DFT (r2SCAN) run on InGaZnO4 quenched into the amorphous state at 270 K ps⁻¹, O atom (bonded to 1 In, 2 Ga and 1 Zn; 2.68 Å from the defect) at an O vacancy holding one H (charge +1; as H on metal; the missing O was bonded to 2 In and 2 Zn; nearest metals Zn at 1.7 Å, Zn at 2.0 Å, In at 2.1 Å, In at 3.0 Å and In at 3.5 Å) (remark: not checked against measurements; a learned potential made the glass; without the cell's charged background, about 0.2 eV higher per unit of positive charge; with the core hole its sign may differ) finished: initial-state O 1s binding energy relative to the average for oxygen in the defect-free film = 0.31 eV, initial-state contribution to the O 1s binding energy shift, referenced to the same atom with no defect present = 0.22 eV
DFT (r2SCAN) run on a-InGaO (In:Ga = 3:1), O atom (bonded to 3 In; 3.82 Å from the defect) at an O vacancy holding two H (charge +2; as one H on metal and a hydroxyl; the missing O was bonded to 2 In and 2 Ga; nearest metals Ga at 2.0 Å, In at 2.2 Å, Ga at 2.2 Å, In at 2.7 Å and Ga at 3.4 Å) (remark: not checked against measurements; a learned potential made the glass; without the cell's charged background, about 0.2 eV higher per unit of positive charge; with the core hole its sign may differ) finished: initial-state O 1s binding energy relative to the average for oxygen in the defect-free film = 0.02 eV, initial-state contribution to the O 1s binding energy shift, referenced to the same atom with no defect present = 0.10 eV
DFT (r2SCAN) run on amorphous 3:1:1 indium-gallium-zinc oxide, O atom (bonded to 2 In and 1 Ga; 2.81 Å from the defect) at an O vacancy (charge 0; the missing O was bonded to 3 In and 1 Ga; nearest metals In at 1.7 Å, Ga at 1.7 Å, In at 2.6 Å, In at 2.8 Å and In at 3.5 Å) (remark: not checked against measurements; a learned potential made the glass; with the core hole its sign may differ) finished: initial-state O 1s binding energy relative to the average for oxygen in the defect-free film = -0.10 eV, initial-state contribution to the O 1s binding energy shift, referenced to the same atom with no defect present = 0.00 eV
DFT (r2SCAN) run on a-GaZnO (Ga:Zn = 2:1), O atom (bonded to 2 Ga and 1 Zn; 2.51 Å from the defect) at an O vacancy (charge 0; the missing O was bonded to 3 Ga; nearest metals Ga at 1.6 Å, Ga at 1.7 Å, Ga at 2.4 Å, Ga at 2.8 Å and Zn at 3.1 Å) (remark: not checked against measurements; a learned potential made the glass; includes a lasting rearrangement of the glass; with the core hole its sign may differ) finished: initial-state O 1s binding energy relative to the average for oxygen in the defect-free film = 0.07 eV, initial-state contribution to the O 1s binding energy shift, referenced to the same atom with no defect present = -0.17 eV
DFT (r2SCAN) run on amorphous In-Zn oxide (In:Zn = 5:1), O atom (neighbours In at 2.02 Å (which has 5 O), In at 2.09 Å (5 O), In at 2.10 Å (3 O); 2.88 Å from the defect) at an O vacancy (charge 0; the missing O was bonded to 1 In and 2 Zn; nearest metals In at 1.7 Å, Zn at 1.7 Å, Zn at 2.6 Å, In at 3.5 Å and In at 3.6 Å) (remark: not checked against measurements; a learned potential made the glass; with the core hole its sign may differ) finished: initial-state O 1s binding energy relative to the average for oxygen in the defect-free film = 0.01 eV, initial-state contribution to the O 1s binding energy shift, referenced to the same atom with no defect present = 0.24 eV
DFT (r2SCAN) run on amorphous 10:1:1 indium-gallium-zinc oxide, O atom (bonded to 3 In; 2.98 Å from the defect) at an O vacancy (charge +2; the missing O was bonded to 4 In; nearest metals In at 2.2 Å, In at 2.5 Å, In at 2.6 Å, In at 2.6 Å and In at 3.7 Å) (remark: not checked against measurements; a learned potential made the glass; without the cell's charged background, about 0.2 eV higher per unit of positive charge; with the core hole its sign may differ) finished: initial-state O 1s binding energy relative to the average for oxygen in the defect-free film = 0.06 eV, initial-state contribution to the O 1s binding energy shift, referenced to the same atom with no defect present = 0.44 eV
DFT (r2SCAN) run on amorphous In-Ga oxide (In:Ga = 2:1), O atom (bonded to 3 In and 1 Ga; 3.83 Å from the defect) at interstitial H (charge -1; as H on metal; nearest metals Ga at 1.8 Å, In at 1.8 Å, In at 2.9 Å, Ga at 3.0 Å and Ga at 3.3 Å) (remark: not checked against measurements; a learned potential made the glass; usually not the lowest form at this charge; without the cell's charged background, about 0.2 eV higher per unit of positive charge; with the core hole its sign may differ) finished: initial-state O 1s binding energy relative to the average for oxygen in the defect-free film = 0.20 eV, initial-state contribution to the O 1s binding energy shift, referenced to the same atom with no defect present = -0.05 eV
DFT (r2SCAN) run on a-InGaO (In:Ga = 1:2), O atom (bonded to 3 Ga; to 1 In and 2 Ga without the defect; 2.05 Å from the defect) at interstitial H (charge -1; as a hydroxyl; nearest metals In at 2.6 Å, In at 2.7 Å, Ga at 2.9 Å, Ga at 3.0 Å and Ga at 3.2 Å) (remark: not checked against measurements; a learned potential made the glass; metals trap two of the electrons, and in HSE06 such forms are almost never as stable as charge +1; includes a lasting rearrangement of the glass; without the cell's charged background, about 0.2 eV higher per unit of positive charge; with the core hole its sign may differ) finished: initial-state O 1s binding energy relative to the average for oxygen in the defect-free film = -0.68 eV, initial-state contribution to the O 1s binding energy shift, referenced to the same atom with no defect present = -0.29 eV
DFT (r2SCAN) run on amorphous 4:2:3 indium-gallium-zinc oxide, O atom (bonded to 1 In, 1 Ga and 2 Zn; 3.69 Å from the defect) at an O vacancy (charge 0; the missing O was bonded to 3 In and 1 Zn; nearest metals In at 1.9 Å, In at 2.2 Å, Zn at 2.3 Å, In at 2.3 Å and Zn at 3.2 Å) (remark: not checked against measurements; a learned potential made the glass; it may ionize in a larger cell; with the core hole its sign may differ) finished: initial-state O 1s binding energy relative to the average for oxygen in the defect-free film = 0.89 eV, initial-state contribution to the O 1s binding energy shift, referenced to the same atom with no defect present = 0.00 eV
DFT (r2SCAN) run on a-InZnO (In:Zn = 1:3), O atom (bonded to 2 In and 2 Zn; 2.56 Å from the defect) at an O vacancy (charge +2; the missing O was bonded to 1 In and 3 Zn; nearest metals Zn at 1.9 Å, In at 2.6 Å, Zn at 2.7 Å, Zn at 2.7 Å and Zn at 3.1 Å) (remark: not checked against measurements; a learned potential made the glass; without the cell's charged background, about 0.2 eV higher per unit of positive charge; with the core hole its sign may differ) finished: initial-state O 1s binding energy relative to the average for oxygen in the defect-free film = 0.57 eV, initial-state contribution to the O 1s binding energy shift, referenced to the same atom with no defect present = 0.54 eV
DFT (r2SCAN) run on amorphous In-Ga-Zn oxide (In:Ga:Zn = 2:2:1), O atom (bonded to 1 In, 1 Ga and 1 Zn; 3.35 Å from the defect) at interstitial H (charge +1; as a hydroxyl; nearest metals Ga at 2.3 Å, Ga at 2.5 Å, Ga at 2.6 Å, In at 2.7 Å and In at 3.5 Å) (remark: not checked against measurements; a learned potential made the glass; includes a lasting rearrangement of the glass; without the cell's charged background, about 0.2 eV higher per unit of positive charge; with the core hole its sign may differ) finished: initial-state O 1s binding energy relative to the average for oxygen in the defect-free film = -0.80 eV, initial-state contribution to the O 1s binding energy shift, referenced to the same atom with no defect present = 0.06 eV
DFT (r2SCAN) run on amorphous In-Ga oxide (In:Ga = 1:1), O atom (bonded to 1 In and 2 Ga; 3.56 Å from the defect) at an O vacancy (charge +2; the missing O was bonded to 2 In and 1 Ga; nearest metals In at 2.1 Å, In at 2.7 Å, Ga at 3.0 Å, Ga at 3.1 Å and Ga at 3.2 Å) (remark: not checked against measurements; a learned potential made the glass; includes a lasting rearrangement of the glass; without the cell's charged background, about 0.2 eV higher per unit of positive charge; with the core hole its sign may differ) finished: initial-state O 1s binding energy relative to the average for oxygen in the defect-free film = -0.26 eV, initial-state contribution to the O 1s binding energy shift, referenced to the same atom with no defect present = -0.11 eV
DFT (r2SCAN) run on amorphous 3:1:2 indium-gallium-zinc oxide, O atom (neighbours Zn at 1.89 Å (which has 4 O), Zn at 1.91 Å (5 O), In at 2.10 Å (6 O); 3.59 Å from the defect) at an O vacancy holding one H (charge -1; as H on metal; the missing O was bonded to 3 In and 1 Zn; nearest metals In at 1.7 Å, In at 2.1 Å, In at 2.5 Å, In at 2.7 Å and Zn at 3.7 Å) (remark: not checked against measurements; a learned potential made the glass; it may ionize in a larger cell; metals trap two of the electrons, and in HSE06 such forms are almost never as stable as charge +1; without the cell's charged background, about 0.2 eV higher per unit of positive charge; with the core hole its sign may differ) finished: initial-state O 1s binding energy relative to the average for oxygen in the defect-free film = -0.74 eV, initial-state contribution to the O 1s binding energy shift, referenced to the same atom with no defect present = -0.30 eV
DFT (r2SCAN) run on amorphous 1:2:1 indium-gallium-zinc oxide, O atom (neighbours Ga at 1.88 Å (which has 4 O), Zn at 2.03 Å (4 O), Zn at 2.05 Å (4 O); 3.58 Å from the defect) at an O vacancy (charge +2; the missing O was bonded to 1 In and 2 Ga; nearest metals In at 1.8 Å, Ga at 2.1 Å, Ga at 2.9 Å, Zn at 3.2 Å and Ga at 3.3 Å) (remark: not checked against measurements; a learned potential made the glass; without the cell's charged background, about 0.2 eV higher per unit of positive charge; with the core hole its sign may differ) finished: initial-state O 1s binding energy relative to the average for oxygen in the defect-free film = 0.72 eV, initial-state contribution to the O 1s binding energy shift, referenced to the same atom with no defect present = 1.01 eV
DFT (r2SCAN) run on amorphous 3:2:1 indium-gallium-zinc oxide, O atom (neighbours Ga at 1.84 Å (which has 4 O), Zn at 2.14 Å (6 O), In at 2.27 Å (5 O), In at 2.31 Å (6 O); 3.29 Å from the defect) at an O vacancy (charge +2; the missing O was bonded to 2 In, 1 Ga and 1 Zn; nearest metals Zn at 2.5 Å, In at 2.8 Å, Ga at 2.8 Å, In at 3.3 Å and In at 3.5 Å) (remark: not checked against measurements; a learned potential made the glass; includes a lasting rearrangement of the glass; without the cell's charged background, about 0.2 eV higher per unit of positive charge; with the core hole its sign may differ) finished: initial-state O 1s binding energy relative to the average for oxygen in the defect-free film = 0.36 eV, initial-state contribution to the O 1s binding energy shift, referenced to the same atom with no defect present = 0.48 eV
DFT (r2SCAN) run on amorphous In-Ga-Zn oxide (In:Ga:Zn = 1:3:2), O atom (bonded to 2 In and 1 Ga; to 2 In, 1 Ga and 1 Zn without the defect; 2.85 Å from the defect) at interstitial H (charge +1; as a hydroxyl; nearest metals Zn at 2.4 Å, Zn at 2.5 Å, Ga at 2.6 Å, Zn at 2.7 Å and In at 2.7 Å) (remark: not checked against measurements; a learned potential made the glass; without the cell's charged background, about 0.2 eV higher per unit of positive charge; with the core hole its sign may differ) finished: initial-state O 1s binding energy relative to the average for oxygen in the defect-free film = -0.17 eV, initial-state contribution to the O 1s binding energy shift, referenced to the same atom with no defect present = 0.04 eV
DFT (r2SCAN) run on amorphous 5:1:3 indium-gallium-zinc oxide, O atom (bonded to 1 In and 3 Zn; 3.08 Å from the defect) at an O vacancy (charge +2; the missing O was bonded to 2 In and 2 Zn; nearest metals In at 2.4 Å, Zn at 2.5 Å, Zn at 2.5 Å, In at 2.7 Å and Zn at 3.0 Å) (remark: not checked against measurements; a learned potential made the glass; without the cell's charged background, about 0.2 eV higher per unit of positive charge; with the core hole its sign may differ) finished: initial-state O 1s binding energy relative to the average for oxygen in the defect-free film = 0.79 eV, initial-state contribution to the O 1s binding energy shift, referenced to the same atom with no defect present = 0.65 eV
DFT (r2SCAN) run on a-GaZnO (Ga:Zn = 5:1), O atom (bonded to 3 Ga; 3.72 Å from the defect) at interstitial H (charge -1; as a hydroxyl; nearest metals Ga at 2.4 Å, Ga at 2.6 Å, Ga at 2.6 Å, Ga at 2.8 Å and Zn at 2.8 Å) (remark: not checked against measurements; a learned potential made the glass; it may ionize in a larger cell; metals trap two of the electrons, and in HSE06 such forms are almost never as stable as charge +1; includes a lasting rearrangement of the glass; without the cell's charged background, about 0.2 eV higher per unit of positive charge; with the core hole its sign may differ) finished: initial-state O 1s binding energy relative to the average for oxygen in the defect-free film = 0.01 eV, initial-state contribution to the O 1s binding energy shift, referenced to the same atom with no defect present = 0.20 eV
DFT (r2SCAN) run on amorphous 1:1:2 indium-gallium-zinc oxide, O atom (bonded to 2 In and 2 Zn; 3.77 Å from the defect) at interstitial H (charge -1; as a hydroxyl; nearest metals Zn at 2.3 Å, Zn at 2.4 Å, In at 2.5 Å, Zn at 2.8 Å and Zn at 3.1 Å) (remark: not checked against measurements; a learned potential made the glass; metals trap two of the electrons, and in HSE06 such forms are almost never as stable as charge +1; without the cell's charged background, about 0.2 eV higher per unit of positive charge; with the core hole its sign may differ) finished: initial-state O 1s binding energy relative to the average for oxygen in the defect-free film = 0.13 eV, initial-state contribution to the O 1s binding energy shift, referenced to the same atom with no defect present = -0.06 eV
DFT (r2SCAN) run on amorphous 1:3:6 indium-gallium-zinc oxide, O atom (bonded to 1 Ga and 3 Zn; 2.63 Å from the defect) at an O vacancy (charge 0; the missing O was bonded to 1 Ga and 3 Zn; nearest metals Zn at 2.1 Å, Zn at 2.1 Å, Zn at 2.5 Å, Ga at 2.6 Å and Ga at 3.1 Å) (remark: not checked against measurements; a learned potential made the glass; with the core hole its sign may differ) finished: initial-state O 1s binding energy relative to the average for oxygen in the defect-free film = 0.33 eV, initial-state contribution to the O 1s binding energy shift, referenced to the same atom with no defect present = 0.04 eV
DFT (r2SCAN) run on amorphous Ga2O3, O atom (bonded to 3 Ga; 3.28 Å from the defect) at interstitial H (charge +1; as a hydroxyl; nearest metals Ga at 2.5 Å, Ga at 2.7 Å, Ga at 2.8 Å, Ga at 2.8 Å and Ga at 2.8 Å) (remark: not checked against measurements; a learned potential made the glass; without the cell's charged background, about 0.2 eV higher per unit of positive charge; with the core hole its sign may differ) finished: initial-state O 1s binding energy relative to the average for oxygen in the defect-free film = 0.53 eV, initial-state contribution to the O 1s binding energy shift, referenced to the same atom with no defect present = 0.16 eV
DFT (r2SCAN) run on amorphous In-Ga-Zn oxide (In:Ga:Zn = 1:1:4), O atom (bonded to 1 In, 1 Ga and 1 Zn; 3.02 Å from the defect) at an O vacancy holding one H (charge +1; as H on metal; the missing O was bonded to 2 Ga and 1 Zn; nearest metals Zn at 1.9 Å, Ga at 1.9 Å, Ga at 1.9 Å, Ga at 3.2 Å and Ga at 3.4 Å) (remark: not checked against measurements; a learned potential made the glass; without the cell's charged background, about 0.2 eV higher per unit of positive charge; with the core hole its sign may differ) finished: initial-state O 1s binding energy relative to the average for oxygen in the defect-free film = -0.17 eV, initial-state contribution to the O 1s binding energy shift, referenced to the same atom with no defect present = 0.26 eV
DFT (r2SCAN) run on amorphous 2:1:3 indium-gallium-zinc oxide, O atom (neighbours In at 2.00 Å (which has 6 O), In at 2.10 Å (6 O), In at 2.10 Å (5 O); 3.4 Å from the defect) at an O vacancy (charge 0; the missing O was bonded to 2 In and 2 Zn; nearest metals Zn at 1.6 Å, In at 1.7 Å, In at 2.4 Å, Zn at 2.4 Å and Zn at 3.7 Å) (remark: not checked against measurements; a learned potential made the glass; with the core hole its sign may differ) finished: initial-state O 1s binding energy relative to the average for oxygen in the defect-free film = -0.57 eV, initial-state contribution to the O 1s binding energy shift, referenced to the same atom with no defect present = -0.63 eV
DFT (r2SCAN) run on amorphous 2:1:1 indium-gallium-zinc oxide, O atom (bonded to 2 Ga and 2 Zn; 2.82 Å from the defect) at an O vacancy holding one H (charge -1; as H on metal; the missing O was bonded to 1 Ga and 2 Zn; nearest metals Zn at 1.6 Å, Ga at 1.6 Å, Zn at 2.2 Å, Zn at 2.6 Å and In at 3.3 Å) (remark: not checked against measurements; a learned potential made the glass; the structure isn't a minimum in HSE06; it may ionize in a larger cell; metals trap two of the electrons, and in HSE06 such forms are almost never as stable as charge +1; without the cell's charged background, about 0.2 eV higher per unit of positive charge; with the core hole its sign may differ) finished: initial-state O 1s binding energy relative to the average for oxygen in the defect-free film = 0.92 eV, initial-state contribution to the O 1s binding energy shift, referenced to the same atom with no defect present = -0.04 eV
DFT (r2SCAN) run on amorphous In2O3, O atom (bonded to 3 In; 2.41 Å from the defect) at an O vacancy (charge +2; the missing O was bonded to 4 In; nearest metals In at 2.1 Å, In at 2.2 Å, In at 2.3 Å, In at 2.7 Å and In at 3.5 Å) (remark: not checked against measurements; a learned potential made the glass; the structure isn't a minimum in HSE06; includes a lasting rearrangement of the glass; without the cell's charged background, about 0.2 eV higher per unit of positive charge; with the core hole its sign may differ) finished: initial-state O 1s binding energy relative to the average for oxygen in the defect-free film = -0.33 eV, initial-state contribution to the O 1s binding energy shift, referenced to the same atom with no defect present = 0.60 eV
DFT (r2SCAN) run on a-InZnO (In:Zn = 1:2), O atom (bonded to 2 In and 2 Zn; 2.86 Å from the defect) at an O vacancy holding two H (charge +2; as one H on metal and a hydroxyl; the missing O was bonded to 2 In and 2 Zn; nearest metals Zn at 2.0 Å, In at 2.1 Å, In at 2.6 Å, Zn at 3.0 Å and Zn at 3.0 Å) (remark: not checked against measurements; a learned potential made the glass; without the cell's charged background, about 0.2 eV higher per unit of positive charge; with the core hole its sign may differ) finished: initial-state O 1s binding energy relative to the average for oxygen in the defect-free film = 0.24 eV, initial-state contribution to the O 1s binding energy shift, referenced to the same atom with no defect present = 0.13 eV
DFT (r2SCAN) run on amorphous In-Ga-Zn oxide (In:Ga:Zn = 5:1:6), O atom (bonded to 2 In and 1 Zn; to 2 In and 2 Zn without the defect; 3.58 Å from the defect) at interstitial H (charge -1; as a hydroxyl; nearest metals In at 2.5 Å, In at 2.6 Å, Zn at 2.6 Å, Zn at 2.7 Å and In at 2.9 Å) (remark: not checked against measurements; a learned potential made the glass; it may ionize in a larger cell; metals trap two of the electrons, and in HSE06 such forms are almost never as stable as charge +1; includes a lasting rearrangement of the glass; without the cell's charged background, about 0.2 eV higher per unit of positive charge; with the core hole its sign may differ) finished: initial-state O 1s binding energy relative to the average for oxygen in the defect-free film = -0.18 eV, initial-state contribution to the O 1s binding energy shift, referenced to the same atom with no defect present = -0.02 eV
DFT (r2SCAN) run on amorphous 4:1:1 indium-gallium-zinc oxide, O atom (bonded to 2 In and 1 Ga; 3.85 Å from the defect) at interstitial H (charge +1; as a hydroxyl; nearest metals In at 2.4 Å, In at 2.8 Å, In at 2.8 Å, In at 2.9 Å and Ga at 3.0 Å) (remark: not checked against measurements; a learned potential made the glass; without the cell's charged background, about 0.2 eV higher per unit of positive charge; with the core hole its sign may differ) finished: initial-state O 1s binding energy relative to the average for oxygen in the defect-free film = -0.14 eV, initial-state contribution to the O 1s binding energy shift, referenced to the same atom with no defect present = 0.19 eV
DFT (r2SCAN) run on a-InZnO (In:Zn = 1:1), O atom (bonded to 1 In and 3 Zn; 3.12 Å from the defect) at interstitial H (charge -1; as a hydroxyl; nearest metals Zn at 2.5 Å, Zn at 2.5 Å, Zn at 2.6 Å, In at 2.6 Å and In at 2.6 Å) (remark: not checked against measurements; a learned potential made the glass; metals trap two of the electrons, and in HSE06 such forms are almost never as stable as charge +1; without the cell's charged background, about 0.2 eV higher per unit of positive charge; with the core hole its sign may differ) finished: initial-state O 1s binding energy relative to the average for oxygen in the defect-free film = 0.81 eV, initial-state contribution to the O 1s binding energy shift, referenced to the same atom with no defect present = 0.42 eV